Computed values

1. monoclinic SnGeSb4Te8 [Pm]: SCAN+rVV10 (remark: doubtful: it includes the strain energy of another functional's geometry) formation energy -0.08 eV/atom